First-principles data

- rocksalt BaO, stress-free, space group Fm-3m: r²SCAN+rVV10 (remark: not checked against measurements) shortest pseudocubic lattice constant 5.521 Å, middle pseudocubic lattice constant 5.521 Å, longest pseudocubic lattice constant 5.521 Å, cell volume per formula unit 42.08 Å^3, largest deviation of an atom from its ideal position 0.00 Å
- perovskite-type LaScO3, SG Pnma, stress = 0: r²SCAN+rVV10 (remark: not checked against measurements) shortest pseudocubic lattice constant 4.036 Å, middle pseudocubic lattice constant 4.045 Å, longest pseudocubic lattice constant 4.045 Å, cell volume per formula unit 66.01 Å^3, largest deviation of an atom from its ideal position 0.58 Å
- perovskite-type LaAlO3, stress-free, space group Imma: r²SCAN+rVV10 (remark: not checked against measurements) shortest pseudocubic lattice constant 3.775 Å, middle pseudocubic lattice constant 3.784 Å, longest pseudocubic lattice constant 3.784 Å, cell volume per formula unit 54.04 Å^3, largest deviation of an atom from its ideal position 0.18 Å
- perovskite-type SrTiO3, stress-free, space group Cc: r²SCAN+rVV10 (remark: not checked against measurements) shortest pseudocubic lattice constant 3.894 Å, middle pseudocubic lattice constant 3.899 Å, longest pseudocubic lattice constant 3.899 Å, cell volume per formula unit 59.20 Å^3, largest deviation of an atom from its ideal position 0.13 Å